Formula & Space group & Functional & Result \\
\hline
BaPb$_{2}$S$_{3}$ & Immm & r2SCAN+rVV10 & Bader partial charge averaged over Ba sites 1.45 e; Bader partial charge averaged over Pb sites 1.04 e; Bader partial charge averaged over S sites -1.18 e \\
TlAg2CrF8 & P2/m & HSE06 & size of the largest magnetic moment inside any chromium atomic sphere 2.40 μ_B \\
LaPt$_{4}$In$_{6}$ & I$\bar{4}$2m & r2SCAN & electric field gradient V$_{zz}$ at La 15.0 ×10²¹ V/m²; electric field gradient asymmetry η at the lanthanum nucleus 0.00; absolute value of eQV_zz/h at the lanthanum nucleus 74.9 MHz; highest La NQR frequency 16.1 MHz \\
AuCr$_{2}$HS$_{4}$ & P$\bar{6}$m2 & r2SCAN shifted to the HSE06 gap & refractive index extrapolated to infinite wavelength 2.79; high-frequency relative permittivity 7.81; refractive index at a wavelength of 589 nm 3.07; optical anisotropy Δn in the long-wavelength limit 0.278; birefringence Δn at 589 nm 0.306; direct absorption onset at α = 1 μm⁻¹ 2.96 eV \\
LaGa$_{3}$ & P6$_{3}$/mmc & r2SCAN & bare Drude plasma energy 3.95 eV; smallest eigenvalue of the unscreened plasma frequency tensor 2.89 eV; lowest volume plasmon energy E$_{p}$ 13.21 eV; LSPR quality factor −ε′/ε″ (λ = 633 nm) 0.46; absorptance averaged over the solar spectrum in the opaque limit 36 %; luminous transmittance of a 10 nm thick film 20 % \\
CsNaPo & P4/nmm & r2SCAN+rVV10 & E$_{f}$ -1.10 eV atom⁻¹ \\
Ga5O7(OH) & P63mc & r2SCAN with spin–orbit coupling & spin-splitting energy ΔE (VB) 0.00 meV; conduction-band spin splitting 0.00 meV \\
Zr$_{3}$Ta & Cmcm & r2SCAN & nearest-neighbour Zr–Ta distance 2.98 Å; first-neighbor distance r(Zr–Zr) 2.99 Å \\